Calculated properties

compound	case	method	remark	C–H separation at the saddle point for the bond that breaks [angstrom]	lower limit of the transition-state imaginary frequency [cm^-1]	zero-point energy correction to the transition-state energy relative to the separated reactants [eV]
bare Ru(10-10) surface	reaction Hf(NMe2)4 → C8H23HfN4* + H* (by C-H scission; Hf(NMe2)4 = tetrakis(dimethylamido)hafnium), cell footprint 0.92 nm²	r2SCAN+rVV10	crowded by its periodic images; its electronic state is in doubt; r2SCAN+rVV10's magnetism here may be an artefact	1.50	875	-0.05